Computed values

crystal; space group; method; remark; ΔE_mix vs. I4/mmm FeRh₂Sn and I4/mmm FeRh₂Pb [meV atom⁻¹]
Fe₂PbRh₄Sn; #65; GAM; doubtful: it includes the strain energy of another functional's geometry; 3.597